We ran LDA on monoclinic Cu2 Mg3 O6 Zn1 in Pm (remark: doubtful) and found that its maximum site-projected spin moment is 0.001 μ_B. When monoclinic Cd2 Cl1 I5 Mn1 in Cm (uniaxial strain ε = -3% along [100]) is calculated with rVV10, the maximum site-projected spin moment is 4.374 μ_B, the E_strain is 3.382 meV atom⁻¹ and the σ_uniaxial (tensile > 0) is -1.055 GPa. We ran HSE06 on cubic F6 Mo1 Na1 Tl2 in Fm-3m (biaxial ε_∥ = -1%, (111) plane) and found that its maximum site-projected spin moment is 1.985 μ_B, its E_strain is 0.648 meV atom⁻¹ and its direction-averaged in-plane stress σ_ip (positive for tension) is -0.641 GPa. We ran r2SCAN on monoclinic Cs1 Se2 V1 in C2/c and found that its maximum site-projected spin moment is 1.877 μ_B. When trigonal I6 V1 Zr1 in P-31m (under an applied pressure of 2 GPa) is calculated with mBEEF (remark: not the ground state), the maximum site-projected spin moment is 2.555 μ_B. When hexagonal Fe1 Sb1 V1 in P63/mmc (uniaxial strain ε = +3% along [1-100]) is calculated with optB86b-vdW (remark: doubtful), the maximum site-projected spin moment is 0.000 μ_B. When cubic Ag1 Fr2 I6 Mo1 in Fm-3m is calculated with PBEsol+SOC, the maximum site-projected spin moment is 2.504 μ_B and the magnitude of the largest atomic orbital magnetic moment is 0.007 μ_B. We ran HSE06 on cubic Fe1 Nb1 O6 Pb2 in Fm-3m (remark: not the ground state; doubtful: two programs disagree under PBEsol) and found that its maximum site-projected spin moment is 4.197 μ_B. In experiments on PbFe0.5Nb0.5O3 (alloy, rhombohedral perovskite, R3), the ordered moment is 0.8 μB (polycrystal, for Fe, 77 K, neutron diffraction).